Calculated properties

| compound | symmetry | case | theory | remark | result |
|---|---|---|---|---|---|
| Al8ZrSc3 | R3m, No. 160 | (10-11)-oriented surface, top layer a half layer of Al, then Sc, 3 Al, Sc, Al and Zr and, on the other side, top layer a half layer of Al, then Sc, 3 Al and Zr | r2SCAN | - | mean E_surf 1.55 J m⁻²; mean direction-averaged surface stress (tensile positive) 1.6 N/m |
| CuZrGeP | P4/nmm, No. 129 | (112)-oriented surface, top layer P, then Zr2Cu2Ge2 | r2SCAN | - | change in distance of the outermost P atoms from the slab midplane on relaxation -0.01 Å |
| As2Se2S | C2/m | - | r2SCAN+rVV10 | - | formation enthalpy -0.12 eV/atom |
| chalcopyrite ZnGeP2 | I-42d | P vacancy, in the growth that favours it most | r2SCAN with HSE06 band edges | further charges may be stable | ΔEf(q = 0) with the Fermi energy at the VBM 1.81 eV; ΔEf(q = -1) with the Fermi energy at the VBM 2.71 eV |
| VAlGa2O6 | C2/c, No. 15 | (100)-oriented surface, top layer Ga, then O, from the bulk band edges | r2SCAN+U | - | CBM depth below vacuum 4.51 eV |
| Ga4CdSb4Se | R3m, No. 160 | N_Se defect | HSE06 | - | acceptor ionization energy (−/0) 0.03 eV; (−/0) thermodynamic transition level below the conduction band edge 0.77 eV |
| Al2Mo5W | P-4m2, No. 115 | (100)-oriented surface, top layer a half layer of Mo, then Mo2Al | r2SCAN | - | work function Φ 4.26 eV |
| Hf3N4 | C2/m, No. 12 | (201)-oriented surface, top layer N, then Hf, from the bulk band edges | r2SCAN | - | CBM depth below vacuum 4.34 eV |